Computed values

An In atom (with a share of the trapped electrons; neighbours O at 2.06 and 2.15 Å; H at 1.89 Å; nearest metal In at 2.76 Å; 1.55 Å from the defect) at an O vacancy holding one H (charge -1; as H on metal; the missing O was bonded to 2 In and 2 Zn; nearest metals In at 1.5 Å, In at 2.1 Å, Zn at 2.5 Å, Zn at 2.6 Å and Ga at 3.9 Å) in low-density amorphous InGaZnO4 (5.24 g/cm³) was studied in LAK on r²SCAN geometries (remark: such values missed their lab check, which had only other elements; a learned potential made the glass; metals trap two of the electrons, and in HSE06 such forms are almost never as stable as charge +1), where its ¹¹⁵In C_Q equals -309 MHz and its electric-field-gradient (EFG) asymmetry η equals 0.27.